[DFT (PBEsol)] GaAl5N6 [#6]: static dielectric constant κ = 9